r2SCAN on HSE06 geometries gives Sn at a substitutional site neighboring Zn at a substitutional site (SnSi–ZnSi) in diamond cubic silicon (charge -1, spin 1/2, about C3v symmetry, nucleus: Si with 1 Zn at 2.33 Å and 3 Si at 2.33 to 2.35 Å, 3.83 Å from the atom with the most spin, mean of 3 alike) a ∫(ρ↑ − ρ↓) dV over the atom's Voronoi cell of 0.029 electrons.
DD-PBE0 on HSE06 geometries gives a Tc-for-Ga substitution in InGaZnO4 [P2/m] (Ga and Zn ordered in rows, charge +2, spin 1, about Cs symmetry, nucleus: In with 6 O at 2.13 to 2.26 Å, 3.67 Å from the atom with the most spin, mean of 2 alike) a ∫(ρ↑ − ρ↓) dV over the atom's Voronoi cell of 0.004 electrons.
PBEsol on HSE06 geometries gives an O monovacancy (VO) in monoclinic hafnium oxide (charge -1, spin 1/2, on the O site with 4 Hf at a mean 2.20 Å, about C1 symmetry, nucleus: Hf with 6 O at 2.02 to 2.29 Å, 3.27 Å from the atom with the most spin) a ∫(ρ↑ − ρ↓) dV over the atom's Voronoi cell of 0.107 electrons.
HSE06 hybrid DFT gives the Ti interstitial (Ti_i) in beta-silicon nitride (charge +2, spin 1, about S6 symmetry, nucleus: Si with 4 N at 1.72 to 1.78 Å, 3.47 Å from the atom with the most spin, mean of 6 alike) a ∫(ρ↑ − ρ↓) dV over the atom's Voronoi cell of 0.002 electrons, a site-projected net spin of s character (PAW sphere) of 0.001 electrons and a spin-up minus spin-down p occupation in the atom's PAW sphere of 0.001 electrons.